## orthorhombic Fe3In2B2 (No. 65), ferromagnetic
TM results
remark: doubtful: it includes the strain energy of another functional's geometry
heat of formation: -0.08 eV atom⁻¹

## orthorhombic Ga3AlP2As2 (No. 42), ε_biax = +1% in the (100) plane
hybrid DFT (HSE06) results
calculated VBM–CBM gap: 1.87 eV

## S (P21/c), at 3 GPa
rev-vdW-DF2 results
calculated smallest direct gap: 1.567 eV

## tetragonal CaPtSb2 (No. 129), lattice parameters set to CaNiSb2 values
rMS-RPBEl results
calculated VBM–CBM gap: 0.00 eV